Computed values

When CHCHC(ads) → CCHC(ads) + H(ads) on Rh(111) at a CH3C precoverage of 4.0 nm⁻² (A = 1.01 nm²) is calculated with r2SCAN+rVV10//rev-vdW-DF2 (remark: not checked against measurements; the slab's lower magnetic state isn't used), the energy of reaction with all species adsorbed separately is 0.02 eV.

We ran ωB97M-V//r2SCAN+rVV10 on the reaction Ru(PhEt)(Et-chd·H)* + H2 → Ru(Et-chd·H)(H2)* + PhEt (with further changes of bonds) on amorphous Al2O3 (7.2 OH/nm²) after the reaction O-H* + Ru(PhEt)(Et-chd) → O-Ru(PhEt)(Et-chd·H)* (supercell area of 1.11 nm²) (remark: not checked against measurements; one patch of a glass that a learned potential made; other bonds change too; the slab has a lower form) and found that its overall reaction energy, separated reactants to separated products is 0.19 eV.